Calculations on the reaction CH3* + H* → CH4(g) (recombinative desorption) at the two atoms of one dimer (Ge-CH3 and Ge-H) on chlorine-passivated (2×1) reconstruction of the germanium (001) surface, outside the reaction site (surface cell area 2.56 nm²) with RPBE//r²SCAN+rVV10 (remark: r2SCAN+rVV10 missed its lab check on barriers) yield an E_act, measured from the start of the reaction coordinate of 2.14 eV and a reverse barrier height with respect to the products in their adsorbed state of 1.62 eV.
Calculations on the reaction Zn(C2H5)2(g) → ZnC2H5* + C2H5* (dissociative adsorption; ZnC2H5 goes to the N atom and C2H5 to the Ga atom) at two bonded surface atoms (bare Ga and bare N) on clean (112̄0)-oriented GaN surface (1.14 nm² surface cell) with r²SCAN+rVV10 (remark: this method missed its lab check on barriers; no saddle was found; the barrier from the intact adsorbed state is unknown) yield an E_TS − E_IS (activation barrier from the start of the path) of 0.00 eV.
Calculations on the ligand transfer F* + AlCl3 → Cl* + AlFCl2, which hands Cl to a top Hf atom (originally bonded to 6 F) on HfF₄ (100) (surface unit cell of 1.52 nm²) with rev-vdW-DF2//r²SCAN+rVV10 (remark: r2SCAN+rVV10 missed its lab check on barriers) yield an activation energy from the adsorbed state of 0.34 eV, an apparent activation barrier relative to the separated reactants of -1.08 eV and an energy barrier of the back reaction from the adsorbed products of 0.45 eV.
With r²SCAN+rVV10, we obtain for the reaction PH* → P* + H* (decomposition of an adsorbed fragment; the group's H moves to a surface Si atom that is two bonds from its site) bridging the two atoms of one dimer (Si and Si) on otherwise clean Si₀.₅Ge₀.₅(001)(2×1) of an unrelaxed epilayer lattice-locked to silicon, −2.0% biaxial strain (surface cell area 2.36 nm²) (remark: this method missed its lab check on barriers; one random arrangement of the alloy) a ΔE‡ of 0.83 eV and an activation energy of the reverse reaction of 0.80 eV.
With RPBE//r²SCAN+rVV10, we obtain for the reaction N2H4 → NHNH2* + H* (dissociative adsorption) on bare Cu(100) (1.01 nm² cell) (remark: r2SCAN+rVV10 missed its lab check on barriers) an activation energy from the adsorbed state of 1.17 eV, a relative energy of the transition state (zero = separated reactants) of 0.97 eV and an activation energy of the reverse reaction of 0.91 eV.
Calculations on the etch step (*O)Si(CH3)3 + HF(g) + H2O(g) → *OH + H2O(g) + SiF(CH3)3(g) (HF breaking the last Si-O back bond, with H2O as the proton's relay) on (101) surface of α-cristobalite SiO₂ with a single-silanol density of 4.9 nm⁻² (1.63 nm² supercell) with rev-vdW-DF2//r²SCAN+rVV10 (remark: r2SCAN+rVV10 missed its lab check on barriers) yield an activation energy from the adsorbed state of 1.53 eV, a transition state energy E_TS referenced to the free reactants of 0.15 eV and an energy barrier for the back reaction from the adsorbed product complex of 1.36 eV.
Calculations on the etch step *InF + F2(g) → *InF-F + F (on 1 P), where F is shared with In (F2 splitting its F-F bond; once the site has reacted with 1 F2) on bare InP(110) surface (surface unit cell of 1.47 nm²) with HSE06-D3(BJ)//r²SCAN+rVV10 (remark: not checked against measurements; a barrierless path may exist; a higher saddle may lie on the way; a lower path may exist; the saddle covers only a later part of the step) yield a transition-state energy relative to the initial state of the path of 0.17 eV and an apparent activation barrier relative to the separated reactants of -5.68 eV.
Calculations on the etch step (*Si)2SiCl2 + Cl(g) → (*Si)SiCl3 + *Si• (Cl• breaking the Si-Si back bond; once the site has reacted with 1 Cl2) on Si(111) with one Cl on each top Si atom (surface unit cell of 1.15 nm²) with rev-vdW-DF2//r²SCAN+rVV10 (remark: r2SCAN+rVV10 missed its lab check on barriers; an adsorbed atom starts beneath the surface; includes the strain of a crowded layer; semilocal DFT tends to lower or remove radicals' barriers) yield an activation energy from the adsorbed state of 0.17 eV.
Calculations on the reaction O-H* + O-Y(C5H5)2* → (O)2Y(C5H5)* + CpH (later ligand exchange; following O-H* + YCp3 → O-Y(C5H5)2* + CpH; the grafted Y is bonded to one O and one OH of the surface) on hydroxylated bixbyite Y₂O₃(111) surface with a bridging OH density of 3.1 nm⁻² (surface cell area 1.94 nm²) with rev-vdW-DF2//r²SCAN+rVV10 (remark: r2SCAN+rVV10 missed its lab check on barriers) yield a ΔE‡ of 1.63 eV and a reverse barrier height with respect to the products in their adsorbed state of 0.14 eV.
With r²SCAN+rVV10, we obtain for the reaction Ge-S + HBr → Ge-Br + H-S of one molecule with one Ge-S bond in amorphous GeS2 (at the bond with the lowest transition state found) (remark: barely checked against measurements; a learned potential made the glass; probably about 0.2 eV too low, to judge by coupled cluster on molecules; the molecule may have easier ways to react) an E_act with respect to the molecule's most favorable state next to the bond of 0.03 eV.
With r²SCAN+rVV10, we obtain for the reaction GaCl2* → GaCl* + Cl* (decomposition of an adsorbed fragment; the group's Cl moves to a surface In atom that is three or more bonds from its site, and its Ga atom bonds to a surface N atom that is two bonds from its site) at two bonded surface atoms (In-H and N-GaCl2) on otherwise unpassivated InN(101̄0) surface (surface cell area 1.61 nm²) (remark: this method missed its lab check on barriers; the surface rearranged as it relaxed) an E_act, measured from the start of the reaction coordinate of 0.25 eV and an activation energy of the reverse reaction of 0.24 eV.
With ωB97M-V//r²SCAN+rVV10, we obtain for the reaction O-H* + Ga2Cl6 → O-Ga2Cl5* + HCl (first ligand exchange) on hydroxylated (0001) surface of α-Al₂O₃ with a bridging OH density of 15.3 nm⁻² (surface cell area 1.37 nm²) (remark: r2SCAN+rVV10 missed its lab check on barriers; a barrierless path may exist; a higher saddle may lie on the way) an activation energy from the adsorbed state of 1.30 eV and a relative energy of the transition state (zero = separated reactants) of -1.21 eV.